Simulation summary

[rev-vdW-DF2] CH2CCHCCH2 adsorbed on Ni/Si-terminated NiSi(111): d(C_ads–Si_surf), shortest = 1.93 Å, d(C_ads–Ni_surf), shortest = 2.16 Å, maximum C-C bond length within the adsorbate = 1.55 Å
[rev-vdW-DF2//r²SCAN+rVV10] Al(acac)3 adsorbed on hydroxylated α-Al2O3(0001), with 15.3 bridging OH per nm², coverage 0.73 per nm², intact (remark: not checked against measurements): E_ads (negative for stable adsorption) = -0.83 eV
[r²SCAN+rVV10] bare amorphous InGaZnO4, reaction AlMe2* → AlMe* + Me* (further dissociation; following AlMe3 → AlMe2* + Me*; the grafted Al is bonded to two O of the surface), 1.16 nm² cell (remark: one patch of a glass that a learned potential made): E_ZPE(TS) − E_ZPE(initial state) = -0.03 eV, change in zero-point energy on reaction = 0.00 eV
[spin-polarized r²SCAN+rVV10 on geometries relaxed without spin] short-circuited LaNiO₃(001)/Hf₀.₅Zr₀.₅O₂(001)/LaNiO₃(001) capacitor with a polar Pca2_1 film and NiO₂-terminated electrodes, 8 cation planes thick, ordered alloy, cubic perovskite LaNiO3 strained to fit the film, abrupt single-domain model, polarization counted from cubic fluorite (remark: the same calculation in HSE06 missed its lab check; the electrode is strained by up to 6.2%; an electrode reconstructed; a band edge is near the Fermi level in r2SCAN+rVV10, so carriers may spill into the film): φBn at the interface where P points from the electrode into the film = 4.60 eV, conduction-band offset from the electrode Fermi level (P toward the interface) = 4.25 eV, hole injection barrier at the electrode from which the polarization points away = 0.01 eV, p-type Schottky barrier with polarisation pointing towards the interface = 0.36 eV
[PBEsol on HSE06 geometries] ordered Hf₀.₅Zr₀.₅O₂ [Pc], V_O-V_O complex, polar orthorhombic phase, Hf and Zr in alternate (001) planes, charge -1, spin 1/2, on the O site with 2 Hf and 2 Zr at a mean 2.19 Å and the O site with 2 Hf and 2 Zr at a mean 2.19 Å, about C1 symmetry, nucleus: Zr with 5 O at 2.12 to 2.28 Å, with the most spin (remark: hardly checked against measurements for such a metal; this charge is never the stable one; the orbital term is left out, and may be large; the isotropic part lacks core polarization): axial hyperfine parameter b of ⁹¹Zr (defined by A∥ = a + 2b) = 8.78 MHz
[DD-PBE0] nitrogen incorporated in place of oxygen in an amorphous In-Ga-O network (In-to-Ga ratio of 1 to 1), O site, originally CN = 4 with r(Ga–O) = 1.98, 2.04 Å and r(In–O) = 2.16, 2.54 Å (remark: a learned potential made the glass; not checked against measurements, and a related check on crystals missed; a single hole may be bound too weakly; one site in one model): effective two-electron correlation energy (U_eff) = -0.64 eV
[r²SCAN+rVV10] Si dangling bond bonded to two O atoms and one Si atom near the interface between SiO₂ and Si(110), 1.4 Å into the amorphous SiO2 from interface 1, total charge 0, reaction: Si-H + H2O → Si-OH + H2 (remark: one path at one site in one model; not checked against measurements): IS energy vs. isolated neutral passivated site + H₂O(g) = -0.62 eV, transition-state energy ETS referenced to the isolated neutral passivated dangling bond and H₂O(g) = 1.03 eV
[hybrid DFT (HSE06)] silicon, B_Si-V_Si complex, lowest formation energy configuration for each q: V_rel (q = 0) = -22.7 Å³, (dE_f/dε_∥)_min over orientations, (001) biaxial strain, tension positive, q = 0 = 128 meV/%, largest (most positive or least negative) strain derivative of the formation energy among defect orientations, (001) biaxial tension, q = 0 = 266 meV/%, strain sensitivity of the defect formation energy under [110] uniaxial tensile stress, signed minimum over orientations (q = 0) = 21 meV/%, strain derivative of the defect formation energy for uniaxial stress along [110] (tensile strain positive), charge state 0, maximum over defect orientations = 229 meV/%
[DFT (r2SCAN)] Mo self-diffusion along the coincidence interface of Mo(110) with N-terminated wurtzite AlN(000-1), lattices matched 6:5 by surface cells, in-plane rotation 19.5°, AlN lattice strained to fit by 1.4% and -0.6% (remark: this method missed its lab check; an idealized interface): activation energy for diffusion along [-111] (including any defect formation energy) = 2.00 eV, activation energy for diffusion along [1-12] (including any defect formation energy) = 2.00 eV, minimum activation energy over directions, referenced to bulk diffusion = -2.42 eV
[DFT (r2SCAN)] excess Ru atom in non-crystalline TiO₂, charge state 0, ground-state site in each structural model, averaged over models (remark: not checked against measurements; a learned potential made the glass): E_sol (ref. bulk Ru) = 2.09 eV, E_sol (ref. free Ru atom) = -4.18 eV
[rev-vdW-DF2] adsorbate-free Ta(110) surface, ordered monolayer of the carboxylic acid C5H10O2 (R-COOH → RCOO* + ½ H2, R = butyl) (remark: this kind of calculation missed its lab check; at one density or more, a carboxylate has bent over, and binds through its carbon too): packing density with the lowest energy per molecule among 3.72, 4.35 and 5.21 = 4.35 molecules/nm²
[transition-state theory on RPBE with rev-vdW-DF2's prefactor] single F adatom on clean tetragonal W₂N(001) (β-Mo₂N structure) (remark: the same calculation in r2SCAN+rVV10 missed its lab check on barriers; the surface is metastable, as it has a lower form): rate constant k_hop(25 °C) per path, easiest direction = 7.5 s⁻¹, rate constant k_hop(100 °C) per path, easiest direction = 1700 s⁻¹, rate constant k_hop(250 °C) per path, easiest direction = 840000 s⁻¹, rate constant k_hop(400 °C) per path, easiest direction = 2.6e+07 s⁻¹
[DFT (PBEsol)] RbTe₂O₆ [Fd-3m], structure optimized with r2SCAN: specific Sharvin conductance, (001) plane = 0.0505 ×10¹⁵ S/m², specific Sharvin conductance, (110) plane = 0.0549 ×10¹⁵ S/m², specific Sharvin conductance, (111) plane = 0.0560 ×10¹⁵ S/m²
[DFT (PBEsol)] a 3-atom Cu cluster on hydroxylated monoclinic HfO2(-111), with 2.3 terminal OH and 2.3 bridging OH per nm², unreacted with the surface (remark: the same calculation in r2SCAN+rVV10 missed its lab check): energy of the heaped or upright form less the flat-lying form = 0.35 eV
[r²SCAN+rVV10] amorphous SiO2 with 4.1 OH per nm², band of the skeletal bend at Hf bonded to three N and O (mixed with the skeletal bend at N bonded to two C and Hf; torsion of CH3 bonded to N; one mode per cell) at the reacting site after the step O-H* + Hf(NEtMe)4 → O-Hf(NEtMe)3* + HNEtMe, 1.5 nm² cell (remark: not checked against measurements; one small patch, and a learned potential made the glass; the product may have lower forms; less sure, as it couples to atoms that were held): IIR per cell (E ⊥ surface) = 9.0 km/mol
[PBE0-D3(BJ)//ωB97X-D3(BJ)] dissociative attachment (e + ZrI → Zr⁻ + I, gas phase) (remark: not checked against measurements; includes a large, rough spin-orbit shift; a ground state's spin is unsure; an atom's spin-orbit lowering may be too small): reaction threshold energy from thermochemistry at 0 K = 3.03 eV